Within HSE06, Al2O3/In0.5Ga0.5As(110) interface with a nearby arsenic vacancy (interface 1, upper (110) surface of In0.5Ga0.5As adjoining Al2O3: site 3.1 Å within In0.5Ga0.5As, bonded to 2 Ga + 2 In) (remark: one site in one model; one charge is only metastable; not converged with the cell's size; this method missed its lab check) is found to have an ε(+3/+1) − E_VBM, In0.5Ga0.5As of -0.16 eV, an energy from the +3/+1 defect transition level up to the In0.5Ga0.5As CBM of 0.68 eV, a (+3/+1) charge transition level above the VBM of amorphous Al2O3 of 3.92 eV, a thermodynamic transition level (+3/+1), energy below the conduction band minimum of amorphous Al2O3 of 1.52 eV, an ε(+2/+1) − E_VBM, In0.5Ga0.5As of -0.32 eV and an energy from the +2/+1 defect transition level up to the In0.5Ga0.5As CBM of 0.84 eV.